Calculated properties

Formula & Space group & Functional & Remark & Result \\
\hline
CsSe$_{2}$ & C2/c & r²SCAN+rVV10 & - & interband ε2 (0.5 eV) 22; interband ε2 (0.75 eV) 13; interband ε2 (1 eV) 8.4; interband ε2 (1.25 eV) 4.9; interband ε2 (1.5 eV) 4.2; interband ε2 (2 eV) 5.2 \\
GaAg$_{3}$Y$_{4}$ & R$\bar{3}$m & r2SCAN meta-GGA & - & wavelength (dip in reflectance) 460 nm; reflectance (dip in reflectance) 39 % \\
Ca$_{3}$BaCs$_{4}$F$_{12}$ & Im$\bar{3}$m & r2SCAN meta-GGA & - & nearest neighbours (Ca–F) 2.17 Å; nearest neighbours (Ba–F) 2.48 Å; nearest neighbours (Cs–F) 3.29 Å \\
LaInSnBi & Pmmm & r²SCAN+rVV10 & - & volume 28.3 Å³ per atom \\
SrFeNpO5 & C2/c & r²SCAN+U & - & sizes of spin moments (with spin-orbit coupling, Fe) 3.29 μB; sizes of spin moments (with spin-orbit coupling, Np) 1.01 μB; net spin moment (with spin-orbit coupling) 4.94 μB per formula unit \\
Al$_{2}$Pt$_{2}$PdZr$_{3}$Mg & Amm2 & r2SCAN meta-GGA & metallic, and in good metals electrons carry most of the heat & bulk over shear modulus 3.14; longitudinal sound speed 4.89 km/s; transverse sound speed 2.31 km/s; mean sound speed 2.60 km/s; Debye temperature 295 K; minimum lattice thermal conductivity 0.77 W/(m K) \\
C$_{8}$H$_{7}$ClO$_{2}$ & P2$_{1}$/c & r²SCAN+rVV10 & - & formation energy -0.30 eV per atom \\
Fe4NiPt4 & I4/mmm & r2SCAN meta-GGA & - & field gradient Vzz (Fe) -1.41 ×10²¹ V/m²; field gradient's asymmetry (Fe) 0.83; field gradient Vzz (Ni) 1.55 ×10²¹ V/m²; field gradient's asymmetry (Ni) 0.00; quadrupole coupling size (Ni) 6.06 MHz; highest NQR line (Ni) 3.03 MHz \\